InSn7 (#121) was studied in DFT (PBEsol), where its E_f equals -0.02 eV/atom.
MgZrTiO5 (Cmc21) was studied in HSE06 hybrid DFT, where its E_f equals -3.25 eV/atom.
PbCdSn2Te4 (#47) was studied in DFT-LDA, where its E_f equals -0.28 eV/atom.
Sc4BiAs2Te (#65) was studied in PET-MAD-S 1.6 (machine-learned potential), where its E_f equals -1.28 eV/atom.
MgNa2SnTe4 (#82) was studied in DFT (PBEsol), where its E_f equals -0.57 eV/atom.
TiWSi (#107) was studied in DFT (PBEsol), where its E_f equals -0.39 eV/atom.
Within SevenNet-0+D3(BJ) (machine-learned potential), CsMg4P2As (#123) is found to have an E_f of -0.63 eV/atom.
Within rev-vdW-DF2, Sc4HfCd (P4/mmm) (remark: doubtful: it includes the strain energy of another functional's geometry) is found to have an E_f of -0.08 eV/atom.